DFT results

1. InGaAl₂O₆ (R3, rhombohedral), (0001) plane strained biaxially by -1.5%: SevenNet-0 (machine-learned potential) volume 10 Å³ per atom